Simulation summary

an O vacancy near the interface of amorphous SiO2 on β-Ga2O3(-201), 1.7 Å into the β-Ga2O3 from interface 1, at a site bonded to 3 Ga; HSE06 (remark: one site in one model; shallow levels aren't counted; a nearby site is lower; a lower state of another sort isn't counted); stable charge with the Fermi level at the VBM of β-Ga2O3: 2 e; stable charge with the Fermi level at the CBM of β-Ga2O3: 0.00 e
vacant oxygen site near the boundary between amorphous Al2O3 and the (-201) face of β-phase Ga2O3, 1.4 Å deep in the a-Al2O3 layer measured from interface 1, bonded to 3 Al; HISS (remark: one site in one model; shallow levels aren't counted; a lower structure may be missing); stable charge with the Fermi level at the VBM of β-Ga2O3: 2 e; stable charge with the Fermi level at the CBM of β-Ga2O3: 0.00 e